DFT results

[r2SCAN] cubic NbMnRhAl (#216): heat of formation = -0.49 eV atom⁻¹
[rev-vdW-DF2] trigonal WV₂S₂Se₄ (#156), ferromagnetic configuration: heat of formation = -0.78 eV atom⁻¹
[PBEsol] monoclinic Y₂C₃N₆ (#12): heat of formation = -0.88 eV atom⁻¹
[PBEsol] trigonal CsKNaP (#164): heat of formation = -0.27 eV atom⁻¹
[LDA] cubic Co₂O₃ (dicobalt trioxide) (#206): heat of formation = -1.37 eV atom⁻¹
[rev-vdW-DF2] monoclinic Hf₂ZrSnS₈ (#10): heat of formation = -1.37 eV atom⁻¹
[r2SCAN] tetragonal VSn₄ (#121) (remark: doubtful: it includes the strain energy of another functional's geometry): heat of formation = 0.07 eV atom⁻¹
[r2SCAN] monoclinic Sc₂GeTe₄ (#12): heat of formation = -1.01 eV atom⁻¹